Computed values

* α-Al2O3, zirconium–zirconium defect pair (Zr_Al–Zr_Al), charge -1, spin 1/2, about Ci symmetry, nucleus: Al with 6 O at 1.85 to 2.00 Å, 3.55 Å from the atom with the most spin, mean of 2 alike: r²SCAN on HSE06 geometries (remark: the isotropic part lacks core polarization) ²⁷Al isotropic hyperfine coupling constant 6.88 MHz, axial part b of the aluminum-27 hyperfine interaction (A∥ = A_iso + 2b) 0.53 MHz
* wurtzite AlN, sulfur–vacancy defect pair (S_N–v_Al), charge -1, spin 1/2, about C1 symmetry, nucleus: Al with 4 N at 1.87 to 1.89 Å, 1.89 Å from the atom with the most spin: DD-PBE0 on HSE06 geometries (remark: the isotropic part lacks core polarization) ²⁷Al isotropic hyperfine coupling constant -25.5 MHz, axial part b of the aluminum-27 hyperfine interaction (A∥ = A_iso + 2b) 1.24 MHz